Calculated properties

compound	space group	system	functional	remark	result
HfO2	Pca21	Y on Hf's site next to interstitial H, charge -1, spin 1/2, about C1 symmetry, nucleus: O with 1 H at 1.53 Å, 2 Hf at 2.07 to 2.14 Å and 1 Y at 2.19 Å, 1.53 Å from the atom with the most spin	r²SCAN on HSE06 geometries	this charge is never the stable one; the electron may be partly the host's own	nuclear quadrupole coupling constant of ¹⁷O -3.99 MHz; Voronoi atomic spin population ρ 0.265 electrons
bare AlN(10-10)	-	ordered monolayer of the sulfonic acid C10H5F17O3S (R-SO3H → RSO3* + H*, R = 1H,1H,2H,2H-perfluorodecyl, H* on a surface anion)	rev-vdW-DF2	this kind of calculation missed its lab check	molecular areal density of lowest energy per molecule (candidates 2.16, 2.59 and 3.24) 3.24 molecules/nm²
ditungsten carbide	P-31m	Li solute, rich limits from the elemental reference phases or the onset of spontaneous vacancy formation, neglecting secondary compound phases	RPBE on r²SCAN geometries	not checked against measurements	activation energy for interstitial diffusion at equilibrium under W-rich conditions, referenced to the most stable site 4.66 eV; activation energy for interstitial diffusion at equilibrium under C-rich conditions, referenced to the most stable site 4.72 eV
InGaZnO4 glass	-	reaction In-O + H2S → In-SH + H-O of one molecule with one In-O bond, typical-bond average, N = 2	rev-vdW-DF2 on r²SCAN+rVV10 geometries	barely checked against measurements; a learned potential made the glass; probably about 0.2 eV too low, to judge by coupled cluster on molecules; the search is unsure in glasses with a metal; many such bonds gave no path; the molecule may have easier ways to react; at some sites the attacked bond doesn't fully break	saddle-point energy (isolated molecule + pristine glass taken as zero) 3.41 eV